Computed values

Compound & Space group & System & Theory & Remark & Result \\
\hline
Nb$_{4}$N$_{3}$ & I4/mmm, tetragonal & Au dissolved, chemical potentials bounded by the elemental phases or spontaneous vacancy formation, competing compounds not considered & DFT (r2SCAN) & this method missed its lab check; this route is in doubt & equilibrium activation energy for diffusion by the Nb vacancy mechanism, relative to its most stable site (Nb-rich limit) 4.86 eV; activation energy for Nb-vacancy-mediated diffusion at equilibrium under N-rich conditions, referenced to the most stable site 3.23 eV \\
a Ga vacancy near the interface of Al2SiO5 on GaN(0001) & - & 6.1 Å into the GaN from interface 1, the Ga face, (0001), of GaN against Al2SiO5, at a site bonded to 4 N & DFT (r2SCAN) & one site in one model; the defect moves or rebonds away from this site; not converged with the cell's size; the same calculation in HSE06 missed its lab check & effective electron correlation energy, U_eff, of the defect in charge state +3 0.87 eV \\
the reactant complex of the gas-phase protolysis Al(CH3)Cl2 + HCl → AlCl3 + CH4 & - & singlet & PBE0-D3(BJ)//ωB97X-D3(BJ) & not checked against measurements & enthalpy at 298 K with respect to the infinitely separated reactants -31.4 kJ mol⁻¹ \\
antiparallel bilayer of GaSe-type AlSe on ZrS2 sliding from AbC AccA to AbC BaaB stacking & - & stacking listed bottom to top, anions in uppercase, layers strained to a common in-plane lattice constant & r2SCAN+rVV10 & not checked against measurements & lattice parameter 3.710 Å; equi-biaxial in-plane strain ε$_{∥}$ in ZrS$_{2}$ 0.90 %; biaxial strain of the GaSe-type AlSe layer -0.84 %; change in the vacuum-to-vacuum electric potential difference, top minus bottom -41.1 mV; 2D switchable OOP polarization (half the absolute change in dipole moment per area) 0.182 pC/m; interlayer binding energy (in AbC AccA stacking) 15.71 meV/Å² \\
OH-terminated anatase TiO$_{2}$(001) (4.7 terminal OH nm⁻²) & - & surface Ti atom (bonded to 5 O, and to O of the adsorbate; 1.6 Å below the adsorbate-free surface's top heavy atom) beside intact adsorbed acetylacetone (enol), 0.78 nm⁻² coverage & PBEsol ΔSCF on r2SCAN+rVV10 geometries & the real surface's full reconstruction is left out; less sure, as electrons probably drifted into a level that the hole pulls down; less sure for a transition metal in a compound & binding energy offset of the titanium 2p3/2 photoemission peak from the substrate's own peak 0.05 eV \\
amorphous Ga-Zn oxide (Ga:Zn = 5:1) & - & O atom (bonded to 3 Ga at 1.87 to 2.19 Å), defect-free, quenched sample 8 & DFT (r2SCAN) & such values missed their lab check; a learned potential made the glass & ¹⁷O quadrupolar coupling constant C_Q 4.30 MHz; quadrupole asymmetry parameter η 0.81 \\
(101) facet of SiO$_{2}$ in the α-cristobalite phase capped with 4.9 Cl per nm² & - & C atom (in CH3; bonded to 3 H, and to Si of the surface) of reacted AlMe2Cl (split into CH3AlCl2 (with Cl from the slab, on Cl) and CH3 (on Si)), 0.61 nm⁻² coverage & PBEsol ΔSCF on r2SCAN+rVV10 geometries & its lab check passed, but had no case like this; other products may be lower & BE(C 1s) relative to E$_{vac}$ of the surface prior to adsorption (single-line experimental calibration) 289.69 eV \\
non-crystalline Ga-Zn oxide of metal composition Ga:Zn = 1:5 & - & Zn atom (bonded to 4 O; to 5 O without the defect; 2.85 Å from the defect) at an O vacancy (charge +2; the missing O was bonded to 4 Zn; nearest metals Zn at 2.0 Å, Zn at 2.2 Å, Zn at 2.6 Å, Zn at 2.9 Å and Zn at 3.3 Å) & LAK on r2SCAN geometries & such values missed their lab check; a learned potential made the glass & ⁶⁷Zn quadrupole coupling constant (C_Q) 12.3 MHz \\
Al$_{3}$Sc & Pm-3m, cubic & Ru randomly substituted for Al, 5.8 defects per 100 lattice sites, i.e. 8% of the Al sublattice & LDA on PBEsol geometries & - & density of states at the Fermi level 0.42 states/(eV atom) \\
wurtzite AlN & P63mc & As on Al's site, net spin 1 μB at charge +1 and 0 μB at charge 0 & DD-r2SCAN & one charge is never the lowest (negative U); such values missed their lab check & reorganization energy in charge state +1, from the optimized geometry of charge state 0 1.50 eV; reorganization energy in charge state 0, from the optimized geometry of charge state +1 1.50 eV \\
(-111)-oriented monoclinic ZrO$_{2}$ after surface hydroxylation (4.5 × 10¹⁴ OH/cm² in bridging sites) & - & F atom (bonded to Xe, and to Zr of the surface) of intact adsorbed XeF2, 0.75 nm⁻² coverage & HSE06 ΔSCF on r2SCAN+rVV10 geometries & not checked against measurements; at best metastable, as a reacted form is lower; less sure, as electrons probably drifted into a level that the hole pulls down & chemical shift ΔE$_{b}$ of the fluorine 1s binding energy relative to fluorine bonded to xenon in XeF$_{2}$ vapour -1.25 eV \\
rutile SnO$_{2}$ & - & Sn vacancy complexed with a Nb-for-Sn substitution, charge -2, spin 1/2, about C1 symmetry, nucleus: Nb with 6 O at 1.80 to 2.17 Å, part of the defect, 5.02 Å from the atom with the most spin & hybrid DFT (HSE06) & transition-metal guests' couplings missed their lab check & smallest-magnitude principal value of the ⁹³Nb hyperfine tensor 0.22 MHz; ⁹³Nb HFC principal value (middle in magnitude) -0.23 MHz; largest-magnitude principal value of the ⁹³Nb hyperfine tensor -0.26 MHz; core-polarization contribution to the ⁹³Nb isotropic hyperfine coupling constant 0.01 MHz \\